hydroxylated alpha-phase Al2O3 (0001) with 15.3 × 10¹⁴ bridging OH groups per cm², C atom (in C10H24N3W; bonded to N and 3 C; one of 2 alike) of the adsorbed product of the step O-H* + W(NtBu)2(NMe2)2 → O-W(NtBu)2(NMe2)* + HNMe2, surface coverage 0.73 nm⁻² by PBEsol ΔSCF on r²SCAN+rVV10 geometries (remark: its lab check passed, but had no case like this; the product may have lower forms) => binding energy E_b of the carbon 1s level with respect to the vacuum level of the surface without adsorbates (calibrated to one measured line) 289.79 eV
hydroxylated m-ZrO2(001) at a bridging OH coverage of 7.5 nm⁻², C atom (in C6H18HfN3; bonded to 3 H and N; one of 6 alike) of the adsorbed product of the step O-H* + Hf(NMe2)4 → O-Hf(NMe2)3* + HNMe2, surface coverage 0.93 nm⁻² by PBEsol ΔSCF on r²SCAN+rVV10 geometries (remark: its lab check passed, but had no case like this; the product may have lower forms) => binding energy E_b of the carbon 1s level with respect to the vacuum level of the surface without adsorbates (calibrated to one measured line) 290.29 eV
clean (110) surface of tungsten, C atom (bonded to 3 H and N; C-N 1.44 Å; one of 4 alike) of intact adsorbed Sn(NMe2)4, surface coverage 0.88 nm⁻² by RPBE ΔSCF on r²SCAN+rVV10 geometries (remark: its lab check passed, but had no case like this; at best metastable, as a reacted form is lower) => C 1s BE (vs. E_F, one-point calibration to experiment) 285.06 eV
α-cristobalite SiO2(101) with 2.4 OSiMe3 and 2.4 OH per nm², C atom (in a molecule with no bond to the surface; bonded to 3 H and C; one of 2 alike) of intact adsorbed ZnEt2, coverage 0.61 per nm² by HSE06 ΔSCF on r²SCAN+rVV10 geometries (remark: its lab check passed, but had no case like this; one of several forms of this termination) => binding energy E_b of the carbon 1s level with respect to the vacuum level of the surface without adsorbates (calibrated to one measured line) 288.99 eV
bare Si(100) slab with p(2×2) dimer buckling, C atom (in C12H29N3Ta; bonded to 3 H and C; 4.4 Å above the adsorbate-free surface's top heavy atom; one of 5 alike) of reacted Ta(NtBu)(NEt2)3 (split into C12H29N3Ta (on Si) and C4H10N (on Si)), surface coverage 0.42 nm⁻² by HSE06 ΔSCF on r²SCAN+rVV10 geometries (remark: its lab check passed, but had no case like this; other products may be lower) => binding energy E_b of the carbon 1s level with respect to the vacuum level of the surface without adsorbates (calibrated to one measured line) 290.68 eV
amorphous Si3N4 slab terminated by NH2 (4.3 nm⁻²) and NH (4.3 nm⁻²), C atom (in a molecule with no bond to the surface; bonded to 3 H and Si; one of 2 alike) of intact adsorbed SiMe2(NMe2)2, surface coverage 0.86 nm⁻² by HSE06 ΔSCF on r²SCAN+rVV10 geometries (remark: its lab check passed, but had no case like this; one small patch, and a learned potential made the glass; the surface is metastable, as it has a lower form) => binding energy E_b of the carbon 1s level with respect to the vacuum level of the surface without adsorbates (calibrated to one measured line) 289.04 eV
AlN(10-10) fully covered with Al-OH and N-H groups (one OH per top Al, one H per top N), C atom (in C2H6In; bonded to 3 H and In; one of 2 alike) of the adsorbed product of the step O-H* + InMe3 → O-InMe2* + CH4, surface coverage 1.08 nm⁻² by r²SCAN ΔSCF on r²SCAN+rVV10 geometries (remark: its lab check passed, but had no case like this; the surface is metastable, as it has a lower form; the product may have lower forms) => binding energy E_b of the carbon 1s level with respect to the vacuum level of the surface without adsorbates (calibrated to one measured line) 288.55 eV
pristine (001) facet of m-HfO2, C atom (in C3H7O; bonded to H, O and 2 C) of reacted iPrOH (split into C3H7O (on Hf) and H (on O)), surface coverage 0.95 nm⁻² by HSE06 ΔSCF on r²SCAN+rVV10 geometries (remark: its lab check passed, but had no case like this; the surface is metastable, as it has a lower form; other products may be lower) => binding energy E_b of the carbon 1s level with respect to the vacuum level of the surface without adsorbates (calibrated to one measured line) 291.85 eV